Simulation summary

crystal & space group & functional & result \\
\hline
RuBr2F6 & P-1 & r2SCAN+rVV10 & average Bader charge of Ru 2.53 e; average Bader charge of Br 0.43 e; average Bader charge of F -0.56 e \\
BaGdCuSe2S & Cmcm & r2SCAN+rVV10 & average Bader charge of Ba 1.46 e; average Bader charge of Gd 1.85 e; average Bader charge of Cu 0.35 e; average Bader charge of Se -1.20 e; average Bader charge of S -1.25 e \\
ScTiCu4ZnGa & P4/mmm & r2SCAN & average Bader charge of Sc 1.51 e; average Bader charge of Ti 1.36 e; average Bader charge of Cu -0.63 e; average Bader charge of Zn -0.08 e; average Bader charge of Ga -0.29 e \\
InNpCl5 & C2/c & r2SCAN+U & average Bader charge of In 0.87 e; average Bader charge of Np 2.35 e; average Bader charge of Cl -0.64 e \\
C4H6ClN3O5 & Pca2_1 & r2SCAN+rVV10 & average Bader charge of C 0.93 e; average Bader charge of H 0.41 e; average Bader charge of O -1.09 e; average Bader charge of N -1.33 e; average Bader charge of Cl 3.31 e \\
C15H16AlN3O & P-1 & r2SCAN+rVV10 & average Bader charge of N -0.62 e; average Bader charge of H 0.03 e; average Bader charge of Al 2.46 e; average Bader charge of C 0.03 e; average Bader charge of O -1.44 e \\
C12H16Cl4N2O6Pd & P-1 & r2SCAN+rVV10 & average Bader charge of N -1.35 e; average Bader charge of H 0.38 e; average Bader charge of Pd 0.67 e; average Bader charge of C 0.47 e; average Bader charge of O -1.25 e; average Bader charge of Cl -0.56 e \\
Y5Co2Si & I4/mcm & r2SCAN & average Bader charge of Y 1.31 e; average Bader charge of Co -2.00 e; average Bader charge of Si -2.54 e \\
La3CuGa2 & Pnma & r2SCAN & average Bader charge of La 1.20 e; average Bader charge of Cu -0.81 e; average Bader charge of Ga -1.39 e \\
IrCdTlH6 & P312 & r2SCAN & average Bader charge of Ir 0.12 e; average Bader charge of Cd 0.88 e; average Bader charge of Tl 0.68 e; average Bader charge of H -0.28 e \\
LaCoIr & C2/m & r2SCAN & average Bader charge of La 1.32 e; average Bader charge of Co -0.11 e; average Bader charge of Ir -1.21 e \\
BaNi2In & R-3m & r2SCAN & average Bader charge of Ba 1.17 e; average Bader charge of Ni -0.53 e; average Bader charge of In -0.11 e \\
NiPdZn2 & Fm-3m & r2SCAN & average Bader charge of Ni -0.13 e; average Bader charge of Pd -0.60 e; average Bader charge of Zn 0.37 e \\
Rb2Li2US4 & C2/m & r2SCAN+rVV10 & average Bader charge of Rb 0.81 e; average Bader charge of Li 0.87 e; average Bader charge of U 2.11 e; average Bader charge of S -1.37 e \\
PtIn6Bi2 & P-62m & r2SCAN+rVV10 & average Bader charge of Pt -1.32 e; average Bader charge of In 0.33 e; average Bader charge of Bi -0.34 e \\
BaYAgTeSe2 & Cmcm & r2SCAN+rVV10 & average Bader charge of Ag 0.03 e; average Bader charge of Ba 1.45 e; average Bader charge of Y 1.94 e; average Bader charge of Te -1.00 e; average Bader charge of Se -1.21 e \\